At the r2SCAN meta-GGA level, Cs<sub>2</sub>HfMgO<sub>4</sub> (No. 82) shows a ρ of 5.45 g/cm3, an E<sub>compound</sub> − E<sub>competing</sub> phases of 66 meV atom⁻¹ and a cohesive energy of the solid of 5.30 eV/atom.